Computed values

Within PBEsol+DMFT, trigonal K2BaMnV2O8 in P-3m1, No. 164 (ε_biax = +2% in the (11-20) plane, all other strains zero) is found to have a largest lasting moment of a d shell in the paramagnet of 4.792 μB and a largest instantaneous moment of a d shell of 4.814 μB.

trigonal PbRu2S6 in P-31m, No. 162 was studied in PBEsol+DMFT, where its largest lasting moment of a d shell in the paramagnet equals 0.000 μB and its largest instantaneous moment of a d shell equals 1.390 μB.

Within PBEsol+DMFT, orthorhombic HfCr2N in Cmmm, No. 65 is found to have a largest lasting moment of a d shell in the paramagnet of 0.547 μB, a largest instantaneous moment of a d shell of 2.125 μB and a mass enhancement of the quasiparticles of 1.510.

Within PBEsol+DMFT, hexagonal titanium ditelluride (TiTe2) in P63/mmc, No. 194 is found to have a largest lasting moment of a d shell in the paramagnet of 0.108 μB, a largest instantaneous moment of a d shell of 1.525 μB and a mass enhancement of the quasiparticles of 1.126.

tetragonal TiV2N in P4/nmm, No. 129 was studied in PBEsol+DMFT, where its largest lasting moment of a d shell in the paramagnet equals 0.341 μB, its largest instantaneous moment of a d shell equals 1.915 μB and its mass enhancement of the quasiparticles equals 1.338.

trigonal Ta3NbW2C3 in P3m1, No. 156 was studied in PBEsol+DMFT, where its largest lasting moment of a d shell in the paramagnet equals 0.037 μB, its largest instantaneous moment of a d shell equals 1.684 μB and its mass enhancement of the quasiparticles equals 1.014.

Cs2NaMnH6 in P-3m1 (-1.5% biaxial strain in the (0001) plane) was studied in PBEsol+DMFT, where its largest lasting moment of a d shell in the paramagnet equals 2.246 μB and its largest instantaneous moment of a d shell equals 2.524 μB.

trigonal HfVZr3S10 in P3m1, No. 156 was studied in PBEsol+DMFT, where its largest lasting moment of a d shell in the paramagnet equals 1.059 μB, its largest instantaneous moment of a d shell equals 1.926 μB and its mass enhancement of the quasiparticles equals 1.988.

orthorhombic MgNiGe2 in Cmcm, No. 63 was studied in PBEsol+DMFT, where its largest lasting moment of a d shell in the paramagnet equals 0.042 μB, its largest instantaneous moment of a d shell equals 0.948 μB and its mass enhancement of the quasiparticles equals 1.109.

Within PBEsol+DMFT, hexagonal Zr4NiGaN2 in P-6m2, No. 187 is found to have a largest lasting moment of a d shell in the paramagnet of 0.067 μB, a largest instantaneous moment of a d shell of 1.031 μB and a mass enhancement of the quasiparticles of 1.049.

triclinic FeGe2F6 in P-1, No. 2 was studied in PBEsol+DMFT, where its largest lasting moment of a d shell in the paramagnet equals 3.914 μB and its largest instantaneous moment of a d shell equals 3.925 μB.

Within PBEsol+DMFT, tetragonal Sr2CaRuO6 in I4/m, No. 87 ((001)-plane biaxial strain: -2.4%) is found to have a largest lasting moment of a d shell in the paramagnet of 1.438 μB and a largest instantaneous moment of a d shell of 2.084 μB.

Within PBEsol+DMFT, rhombohedral CaNi3SiGe3O12 in R-3, No. 148 is found to have a largest lasting moment of a d shell in the paramagnet of 1.881 μB and a largest instantaneous moment of a d shell of 1.913 μB.

Within PBEsol+DMFT, orthorhombic KCr2F7 in Cmmm, No. 65 (remark: not the ground state) is found to have a largest lasting moment of a d shell in the paramagnet of 2.933 μB and a largest instantaneous moment of a d shell of 3.012 μB.

cubic MnCo2In in Fm-3m, No. 225 was studied in PBEsol+DMFT, where its largest lasting moment of a d shell in the paramagnet equals 3.587 μB and its largest instantaneous moment of a d shell equals 3.740 μB.

Within PBEsol+DMFT, trigonal HfV2C2 in P3m1, No. 156 (cell parameters taken from HfTi2C2) is found to have a largest lasting moment of a d shell in the paramagnet of 0.618 μB, a largest instantaneous moment of a d shell of 1.898 μB and a mass enhancement of the quasiparticles of 1.515.

tetragonal AgMnAuAsTe4 in I-4, No. 82 was studied in PBEsol+DMFT, where its largest lasting moment of a d shell in the paramagnet equals 4.717 μB and its largest instantaneous moment of a d shell equals 4.750 μB.

Within PBEsol+DMFT, FeAg2 in Pnma (on the lattice of FePd2) is found to have a largest lasting moment of a d shell in the paramagnet of 2.458 μB and a largest instantaneous moment of a d shell of 2.667 μB.

tetragonal Ti4N3 in I4/mmm, No. 139 was studied in PBEsol+DMFT, where its largest lasting moment of a d shell in the paramagnet equals 0.155 μB, its largest instantaneous moment of a d shell equals 1.535 μB and its mass enhancement of the quasiparticles equals 1.235.

hexagonal TiIn3C3 in P63/mmc, No. 194 was studied in PBEsol+DMFT, where its largest lasting moment of a d shell in the paramagnet equals 0.277 μB, its largest instantaneous moment of a d shell equals 1.539 μB and its mass enhancement of the quasiparticles equals 1.183.

Within PBEsol+DMFT, trigonal Hf2VS2Se4 in P3m1, No. 156 is found to have a largest lasting moment of a d shell in the paramagnet of 1.110 μB, a largest instantaneous moment of a d shell of 2.005 μB and a mass enhancement of the quasiparticles of 2.019.

Within PBEsol+DMFT, tetragonal NiZrGeAs in P4/nmm, No. 129 (under 4 GPa pressure) is found to have a largest lasting moment of a d shell in the paramagnet of 0.133 μB, a largest instantaneous moment of a d shell of 0.971 μB and a mass enhancement of the quasiparticles of 1.235.

Within PBEsol+DMFT, cubic ZrCo5 in F-43m, No. 216 (uniaxial strain ε = -2.4% along [111]) is found to have a largest lasting moment of a d shell in the paramagnet of 1.381 μB and a largest instantaneous moment of a d shell of 1.771 μB.

Within PBEsol+DMFT, orthorhombic YRuPt in Imma, No. 74 is found to have a largest lasting moment of a d shell in the paramagnet of 0.129 μB, a largest instantaneous moment of a d shell of 1.546 μB and a mass enhancement of the quasiparticles of 1.125.

tetragonal Ni5CuP in P4/mmm, No. 123 was studied in PBEsol+DMFT, where its largest lasting moment of a d shell in the paramagnet equals 0.271 μB, its largest instantaneous moment of a d shell equals 1.010 μB and its mass enhancement of the quasiparticles equals 1.554.

tetragonal V4CrMn in P4/mmm, No. 123 was studied in PBEsol+DMFT, where its largest lasting moment of a d shell in the paramagnet equals 0.197 μB, its largest instantaneous moment of a d shell equals 1.931 μB and its mass enhancement of the quasiparticles equals 1.256.

Within PBEsol+DMFT, monoclinic Mn2CoS2O4 in Cm, No. 8 is found to have a largest lasting moment of a d shell in the paramagnet of 3.038 μB and a largest instantaneous moment of a d shell of 3.252 μB.

MnFeSe2 in P-4m2 was studied in PBEsol+DMFT, where its largest lasting moment of a d shell in the paramagnet equals 2.304 μB and its largest instantaneous moment of a d shell equals 2.885 μB.

Within PBEsol+DMFT, trigonal IrCo3Ni4Ge4 in P3m1, No. 156 is found to have a largest lasting moment of a d shell in the paramagnet of 0.360 μB, a largest instantaneous moment of a d shell of 1.438 μB and a mass enhancement of the quasiparticles of 1.539.

Within PBEsol+DMFT, tetragonal La2Ni3ZnSb4 in P-4m2, No. 115 is found to have a largest lasting moment of a d shell in the paramagnet of 0.040 μB, a largest instantaneous moment of a d shell of 0.933 μB and a mass enhancement of the quasiparticles of 1.130.

CuSe in I4/m (on the lattice of AuSe) was studied in PBEsol+DMFT, where its largest lasting moment of a d shell in the paramagnet equals 0.008 μB, its largest instantaneous moment of a d shell equals 0.416 μB and its mass enhancement of the quasiparticles equals 1.008.

orthorhombic Co2Pd6Ni in Fmmm, No. 69 ((001)-plane biaxial strain: -0.75%) was studied in PBEsol+DMFT, where its largest lasting moment of a d shell in the paramagnet equals 1.895 μB and its largest instantaneous moment of a d shell equals 2.007 μB.